Simulation summary

[LDA] Cu4Ag5 (100) in Fmm2, 7.8-Å-thick slab (remark: doubtful: it includes the strain energy of another functional's geometry): surface energy per unit area = 1.70 J m⁻²
[r²SCAN+SOC] GaPd8Ge2 in Immm (remark: doubtful: it includes the strain energy of another functional's geometry): formation enthalpy = -0.47 eV atom⁻¹
[HSE06] Mn7InN2 in P4/mmm: density of states within about 0.4 eV of the Fermi energy = 0.428 states/eV per atom, spin polarisation in the vicinity of the Fermi level = -54.01 %, maximum local spin moment = 3.992 Bohr magnetons
[r2SCAN] Be2SeTe in P-4m2: calculated maximum bandgap in the neighbourhood of the Fermi energy = 2.290 eV, calculated HOMO-LUMO energy gap ΔE_HL = 2.290 eV
[MS2] CdKSbCl6 in P312, neutral interstitial antimony (Sb_i), 27-atom simulation cell: cell spin magnetic moment = 1 Bohr magnetons, maximum local spin moment = 0.300 Bohr magnetons
[HSE06] BaCdP2O7 in P-1, S substituting for O (site 2 of 7), 1 in 28: cell length a = 5.786 Å, lattice parameter b = 7.137 Å, c-axis lattice parameter = 7.749 Å, avg. dopant–NN distance = 2.032 Å, ΔV_atom/V_atom = 3.162 %
[r²SCAN+rVV10] Sb6S3Se2Te4 in Cm, isolated sheet, 2-layer (remark: doubtful): valence band maximum below the vacuum level = 4.99 eV
[SOGGA] Al4InPAs4 in Imm2, aluminum-site silicon (Si_Al) (site 2 of 4), 1 in every 20 substituted: calculated maximum bandgap in the neighbourhood of the Fermi energy = 1.056 eV, calculated HOMO-LUMO energy gap ΔE_HL = 0.000 eV
[r2SCAN] Ta2S, isolated sheet: WF = 3.81 eV
[PBEsol] Pd2NiZn in Fm-3m, neutral Zn vacancy, 32-atom cell: cell spin magnetic moment = 6.185 Bohr magnetons, maximum local spin moment = 0.640 Bohr magnetons
[optB88-vdW] AlNi2TaGe2 in I4mm (remark: doubtful: it includes the strain energy of another functional's geometry): formation enthalpy = -0.09 eV atom⁻¹
[HSE06] Zn6AgPt5 in Cmmm: density of states within about 0.4 eV of the Fermi energy = 0.180 states/eV per atom